Calculated properties

Cs3P2F12I (R-3c) by r²SCAN+rVV10 → decomposition energy (negative if stable) 13 meV/atom
Li3B2C4 (P-6m2) by r2SCAN meta-GGA → decomposition energy (negative if stable) 86 meV/atom, N(E_F) 0.05 per eV per atom
Ru3Y3SiAs2 (P-62m) by r2SCAN meta-GGA → decomposition energy (negative if stable) 49 meV/atom, N(E_F) 0.21 per eV per atom
AlGaCu (F-43m) by r2SCAN meta-GGA → decomposition energy (negative if stable) -9 meV/atom, N(E_F) 0.25 per eV per atom
PdK2H8F12 (P-1) by r²SCAN+rVV10 → decomposition energy (negative if stable) 42 meV/atom
Li4WO5 (Cm) by r²SCAN+U → decomposition energy (negative if stable) 13 meV/atom
Li5Al6H4 (R-3m) by r²SCAN+rVV10 → decomposition energy (negative if stable) 36 meV/atom, N(E_F) 0.16 per eV per atom
GaLa2Li (Fm-3m) by r2SCAN meta-GGA → decomposition energy (negative if stable) 33 meV/atom, N(E_F) 0.81 per eV per atom